We ran PET-MAD-S 1.6 (machine-learned potential) on Ga<sub>Si</sub> (6-fold site) in SrAu<sub>3</sub>Si<sub>2</sub> (space group P-1, #2) (1 in 8) and found that its energy of substitution is -0.4 eV.
We ran r2SCAN meta-GGA on Ni substituting for Zn (next to 4 Al and 8 Zn) in Zn3Al (space group P4/mmm) (1 in 24) and found that its density of states N(E) averaged over approximately E<sub>F</sub> ± 0.4 eV is 0.269 states/eV per atom.
When a neutral Mg-on-Pd antisite (5-fold site) in Sr2MgPd3Ge4 (space group P-4m2) (30-atom cell) is calculated with HISS, the density of states N(E) averaged over approximately E<sub>F</sub> ± 0.4 eV is 0.368 states/eV per atom.
We ran M06-2X on Sb substituting for As (next to 4 In) in In3GaPAs3 (space group P1) (1 in 12) and found that its calculated maximum bandgap in the neighbourhood of the Fermi energy is 2.979 eV and its calculated energy separation between the highest filled and lowest empty states is 2.979 eV.
We ran AM05 on Al<sub>V</sub> in MgVO<sub>3</sub> (space group Cmcm, #63) (1 in 8) (remark: doubtful: it includes the strain energy of another functional's geometry) and found that its energy of substitution is -0.5 eV.
We ran r2SCAN+D3(BJ) on SnPtS<sub>2</sub>Se<sub>2</sub> (space group C2/m, #12) and found that its E<sub>form</sub> is -0.5 eV per atom.
We ran r2SCAN meta-GGA on S substituting for O (site 7 of 9) in Y2Sc4O9 (space group Cm) (11.1% S) and found that its a-axis length is 14.43 Å, its cell length b is 3.358 Å, its c-axis length is 8.456 Å, its average nearest-neighbor distance at the 4-coordinate dopant site is 2.590 Å and its ΔV/V (per-atom volumes) is 10.98 %.
When neutral Mn<sub>Ca</sub> in CaMn<sub>2</sub>NAs (space group Cmcm, #63) (30-atom cell) is calculated with PBEsol+DMFT, the largest long-lived d-shell local moment in the paramagnetic state is 4.747 μB and the largest unscreened (instantaneous) d-shell local moment is 4.775 μB.